MACE-MPA-0 (machine-learned potential) gives Ag<sub>2</sub>AuNi<sub>5</sub> (Fmm2, orthorhombic) a v<sub>t</sub> (polycrystal) of 2.001 km s⁻¹ and a Debye characteristic temperature from elastic data of 281.1 K.
PET-OMat-S (machine-learned potential) predicts that Ti3Fe6In2Ga (Immm) has a v<sub>t</sub> (polycrystal) of 3.079 km s⁻¹ and a Debye characteristic temperature from elastic data of 427.5 K.
GGA-PBEsol predicts that Ag<sub>2</sub>Ba<sub>2</sub>S<sub>2</sub>Se (C2/m, monoclinic) has a v<sub>t</sub> (polycrystal) of 1.898 km s⁻¹ and a Debye characteristic temperature from elastic data of 210.0 K.
PET-MAD-S 1.6 (machine-learned potential) predicts that ordered CuIn<sub>0.5</sub>Al<sub>0.5</sub>Se<sub>1.5</sub>S<sub>0.5</sub> (P1, triclinic) has a v<sub>t</sub> (polycrystal) of 2.242 km s⁻¹ and a Debye characteristic temperature from elastic data of 266.2 K.
GGA-PBEsol predicts that AlIn<sub>5</sub>P<sub>6</sub> (P-4m2, tetragonal) has a v<sub>t</sub> (polycrystal) of 2.766 km s⁻¹ and a Debye characteristic temperature from elastic data of 316.5 K.
r²SCAN predicts that AlCo<sub>3</sub>Ti<sub>2</sub> (P4/mmm, tetragonal) has a v<sub>t</sub> (polycrystal) of 3.861 km s⁻¹ and a Debye characteristic temperature from elastic data of 547.4 K.
GGA-PBEsol gives Fe<sub>2</sub>Pt<sub>5</sub>Pd (I4/mmm, tetragonal) (remark: not the ground state) a v<sub>t</sub> (polycrystal) of 2.289 km s⁻¹ and a Debye characteristic temperature from elastic data of 315.1 K.
SevenNet-0 (machine-learned potential) predicts that ordered AgInTe<sub>0.5</sub>Se<sub>1.5</sub> (C2, monoclinic) has a v<sub>t</sub> (polycrystal) of 1.304 km s⁻¹ and a Debye characteristic temperature from elastic data of 140.4 K.
GGA-PBEsol gives GaAl<sub>3</sub>As<sub>2</sub>BiSb (Cm, monoclinic) a v<sub>t</sub> (polycrystal) of 2.497 km s⁻¹ and a Debye characteristic temperature from elastic data of 277.9 K.
MACE-MPA-0+D3(BJ) (machine-learned potential) gives GaIn<sub>5</sub>As<sub>4</sub>Sb<sub>2</sub> (C222, orthorhombic) a v<sub>t</sub> (polycrystal) of 1.891 km s⁻¹ and a Debye characteristic temperature from elastic data of 204.1 K.
GGA-PBEsol gives AlMn<sub>2</sub>Si<sub>2</sub> (P-3m1, trigonal) (remark: not the ground state) a v<sub>t</sub> (polycrystal) of 3.125 km s⁻¹ and a Debye characteristic temperature from elastic data of 440.9 K.
GGA-PBEsol gives Co<sub>3</sub>Mn<sub>3</sub>Zr<sub>3</sub>Si<sub>2</sub>Ge (Imm2, orthorhombic) a v<sub>t</sub> (polycrystal) of 3.469 km s⁻¹ and a Debye characteristic temperature from elastic data of 491.3 K.
MACE-MPA-0 (machine-learned potential) gives Fe4Pt4AlGa (P2/m) a v<sub>t</sub> (polycrystal) of 2.114 km s⁻¹ and a Debye characteristic temperature from elastic data of 293.5 K.
MACE-MPA-0 (machine-learned potential) gives Al<sub>2</sub>Ag<sub>2</sub>SO<sub>3</sub> (Pc, monoclinic) a v<sub>t</sub> (polycrystal) of 2.237 km s⁻¹ and a Debye characteristic temperature from elastic data of 303.7 K.
GGA-PBEsol gives In<sub>2</sub>AgCa (Cmcm, orthorhombic) a v<sub>t</sub> (polycrystal) of 2.206 km s⁻¹ and a Debye characteristic temperature from elastic data of 255.3 K.
GGA-PBEsol predicts that Ba4AsBrCl4 (Cm) has a v<sub>t</sub> (polycrystal) of 1.742 km s⁻¹ and a Debye characteristic temperature from elastic data of 175.6 K.